First-principles data

monoclinic vanadium molybdenum germanide (VMoGe4) (C2/m) was studied in r²SCAN, where its lowest optical phonon at the zone centre (negative if imaginary) equals 139.1 cm⁻¹.

NbAuPd (Cmme) was studied in SevenNet-0 (machine-learned potential), where its lowest optical phonon at the zone centre (negative if imaginary) equals 49.00 cm⁻¹.

tetragonal RhAg5 intermetallic (P4/mmm) was studied in SevenNet-l3i5 (machine-learned potential), where its lowest optical phonon at the zone centre (negative if imaginary) equals 51.37 cm⁻¹.

monoclinic barium phosphide (BaP4) (P21/c) was studied in PBEsol, where its lowest optical phonon at the zone centre (negative if imaginary) equals -40.93 cm⁻¹.

trigonal magnesium beryllium cadmium telluride (Mg2BeCd3Te6) (P3m1) was studied in PBEsol, where its lowest optical phonon at the zone centre (negative if imaginary) equals 19.52 cm⁻¹.

Within r²SCAN, Cd3Zn3SeTe5 (P3m1) (at 1.5 GPa) is found to have a lowest optical phonon at the zone centre (negative if imaginary) of 18.64 cm⁻¹.

orthorhombic Nb11Os intermetallic (Immm) was studied in r²SCAN, where its lowest optical phonon at the zone centre (negative if imaginary) equals 112.9 cm⁻¹.

Within PBEsol, trigonal molybdenum manganese oxide (MoMn2O6) (P-31m) (remark: doubtful) is found to have a lowest optical phonon at the zone centre (negative if imaginary) of 240.4 cm⁻¹.

alpha-N (Pa-3) (pressurized to 1.5 GPa) was studied in HSE06+D3 (remark: doubtful: the result may have an error that comes from the set-up or the analysis), where its lowest optical phonon at the zone centre (negative if imaginary) equals -26.45 cm⁻¹.

Within MACE-MPA-0 (machine-learned potential), zircon-type VLuO4 (I41/amd) is found to have a lowest optical phonon at the zone centre (negative if imaginary) of 93.96 cm⁻¹.

RbNbSe3 (Cmc21) (+2% biaxial strain in the (001) plane) was studied in PBEsol, where its lowest optical phonon at the zone centre (negative if imaginary) equals -28.66 cm⁻¹.

Within HSE06, hexagonal zinc oxide (ZnO) (P63mc) (-0.5% equibiaxial strain in (11-20)) is found to have a lowest optical phonon at the zone centre (negative if imaginary) of 32.00 cm⁻¹.

Within r²SCAN, trigonal B2Al4AsSb5 (P3m1) is found to have a lowest optical phonon at the zone centre (negative if imaginary) of 35.72 cm⁻¹.

rhombohedral In4S3SeTe2 (R3m) (lattice fixed to that of Sb4S3SeTe2) was studied in r²SCAN+D3(BJ), where its lowest optical phonon at the zone centre (negative if imaginary) equals -125.4 cm⁻¹.

Within PBEsol, Cd2SnSiP4 (I-4) is found to have a lowest optical phonon at the zone centre (negative if imaginary) of 59.15 cm⁻¹.

LaCuSe2 (R-3m) was studied in rev-vdW-DF2 (remark: doubtful: the pseudopotential, basis or grid may have caused an error), where its lowest optical phonon at the zone centre (negative if imaginary) equals -50.62 cm⁻¹.

Within r²SCAN, orthorhombic strontium magnesium oxide (Sr2Mg3O5) (Immm) (uniaxial [001] strain of +0.8%) is found to have a lowest optical phonon at the zone centre (negative if imaginary) of -88.64 cm⁻¹, a mean electronic relative permittivity of 3.435 and a long-wavelength refractive index (mean over directions) of 1.853.

Within PBEsol, monoclinic cesium strontium lead selenide (Cs2SrPb2Se4) (C2/m) is found to have a lowest optical phonon at the zone centre (negative if imaginary) of 27.33 cm⁻¹.

Within r²SCAN, tetragonal indium gallium aluminum phosphide (In2Ga2AlP5) (I-4m2) is found to have a lowest optical phonon at the zone centre (negative if imaginary) of 61.12 cm⁻¹, a mean lattice thermal conductivity at 300 K of 35.83 W/(m K), a lattice thermal conductivity across the c axis at 300 K of 41.77 W/(m K) and a mean lattice thermal conductivity at 300 K with a single isotope of each element of 36.36 W/(m K).

monoclinic Ga2In3P4Sb (Cm) was studied in PBEsol, where its lowest optical phonon at the zone centre (negative if imaginary) equals 53.75 cm⁻¹.

orthorhombic yttrium scandium aluminum nitride (Y3Sc2AlN6) (Cmmm) was studied in r²SCAN, where its lowest optical phonon at the zone centre (negative if imaginary) equals -305.5 cm⁻¹.

Within PET-OMAD-S (machine-learned potential), trigonal barium strontium gold phosphide (BaSrAu2P2) (P-3m1) (lattice fixed to that of BaSrAg2P2) is found to have a lowest optical phonon at the zone centre (negative if imaginary) of 57.68 cm⁻¹.

δ-Ni2Al3 (P-3m1) (-3% uniaxial deformation along [11-20], cell otherwise fixed) was studied in MEAM (force field), where its lowest optical phonon at the zone centre (negative if imaginary) equals 208.2 cm⁻¹.

Within HSE06, rhombohedral Ca2IrPt3 intermetallic (R-3m) is found to have a lowest optical phonon at the zone centre (negative if imaginary) of 71.83 cm⁻¹.